Calculations on Ta on Al's site in GaAl7N8 (space group Cm) (an ordered alloy, on the 4b site with 4 N neighbours at a mean 1.89 Å) with r2SCAN meta-GGA yield a nearest-neighbour Ta–N distance, charge state +1 of 1.96 Å, a magnitude of the Ta displacement from its lattice site for defect charge +1 of 0.16 Å, a nearest-neighbour Ta–N distance, charge state 0 of 2.05 Å and a magnitude of the Ta displacement from its lattice site for defect charge 0 of 0.30 Å.